[r²SCAN] GaAl₂As₂P in No. 8: P-site bond length averaged over the 4 nearest neighbours = 2.382 Å
[r²SCAN] Zn₃PI₃ in No. 6: P-site bond length averaged over the 4 nearest neighbours = 2.306 Å
[r²SCAN] ordered In₀.₇₅Al₀.₂₅P in No. 6: P-site bond length averaged over the 4 nearest neighbours = 2.511 Å
[r²SCAN] Zn2HgPI3 in Pm: P-site bond length averaged over the 4 nearest neighbours = 2.362 Å